Compound  Theory  Si 2p shift of the right atom [eV]
F–Si–Si–Br surface dimer under −1.5% strain  VASP (PBE, half hole)  0.69